calcium ferrite-type strontium scandate, Sc self-interstitial, Δμ at the growth limit of lowest defect ΔHf / r2SCAN with HSE06 band edges / defect formation energy of the +1 charge state for EF at the valence band edge: 1.79 eV